Simulation summary

Task: estimate the GW (G0W0@PBE) result for wurtzite AlN in P63mc (+2% uniaxial strain along [11-20], other dimensions held).
Answer: calculated bandgap 5.24 eV
Experimentally, unstrained AlN (2H, P63mc) has a band gap of 6.2 eV (300 K).

Task: estimate the PBEsol result for MgCdZn2Te4 in #6.
Answer: calculated bandgap 1.18 eV

Q: What does HSE06@PBE give for NaLiNb2O6 in R3?
A: The calculated bandgap is 5.08 eV.

Q: What does r2SCAN give for ZnSiN2 in #160?
A: The calculated bandgap is 1.14 eV.